Calculated properties

Formula	Space group	Functional	Volume [Å³/atom]
AcTe₂S	Cmcm	rev-vdW-DF2	30.1